At the DFT (r2SCAN) level, an O atom (bonded to 4 Zn; 3.42 Å from the defect) at interstitial H (charge -1; as a hydroxyl; nearest metals Zn at 2.2 Å, Zn at 2.3 Å, Zn at 2.4 Å, Zn at 2.4 Å and Zn at 2.5 Å) in amorphous ternary oxide containing indium and zinc in a mole ratio of 1 to 5 (remark: not checked against measurements; a learned potential made the glass; metals trap two of the electrons, and in HSE06 such forms are almost never as stable as charge +1; includes a lasting rearrangement of the glass; without the cell's charged background, about 0.2 eV higher per unit of positive charge; with the core hole its sign may differ) shows an initial-state O 1s binding-energy shift (relative to its element's mean in the defect-free film) of 0.22 eV and an initial-state O 1s binding-energy shift (relative to the same atom without the defect) of 0.02 eV.
At the DFT (r2SCAN) level, an O atom (bonded to 3 Ga; 2.96 Å from the defect) at an O vacancy (charge 0; the missing O was bonded to 1 In and 2 Ga; nearest metals Ga at 1.3 Å, Ga at 1.4 Å, In at 2.6 Å, Ga at 3.3 Å and In at 3.7 Å) in amorphous ternary oxide containing indium and gallium in a mole ratio of 1 to 5 (remark: not checked against measurements; a learned potential made the glass; with the core hole its sign may differ) shows an initial-state O 1s binding-energy shift (relative to its element's mean in the defect-free film) of 0.06 eV and an initial-state O 1s binding-energy shift (relative to the same atom without the defect) of 0.01 eV.
At the DFT (r2SCAN) level, an O atom (bonded to 2 Ga and 1 Zn; 3.25 Å from the defect) at an O vacancy holding one H (charge +1; as H on metal; the missing O was bonded to 1 Ga and 3 Zn; nearest metals Ga at 1.8 Å, Zn at 2.3 Å, Zn at 2.4 Å, Zn at 2.5 Å and Zn at 3.6 Å) in amorphous ternary oxide containing gallium and zinc in a mole ratio of 1 to 2 (remark: not checked against measurements; a learned potential made the glass; without the cell's charged background, about 0.2 eV higher per unit of positive charge; with the core hole its sign may differ) shows an initial-state O 1s binding-energy shift (relative to its element's mean in the defect-free film) of -0.20 eV and an initial-state O 1s binding-energy shift (relative to the same atom without the defect) of -0.12 eV.
According to DFT (r2SCAN), an O atom (bonded to 2 In and 1 Zn; 3.77 Å from the defect) at interstitial H (charge +1; as a hydroxyl; nearest metals Zn at 2.3 Å, In at 2.4 Å, In at 2.4 Å, In at 2.6 Å and In at 3.7 Å) in amorphous ternary oxide containing indium and zinc in a mole ratio of 5 to 1 (remark: not checked against measurements; a learned potential made the glass; without the cell's charged background, about 0.2 eV higher per unit of positive charge; with the core hole its sign may differ) has an initial-state O 1s binding-energy shift (relative to its element's mean in the defect-free film) of -0.41 eV and an initial-state O 1s binding-energy shift (relative to the same atom without the defect) of 0.08 eV.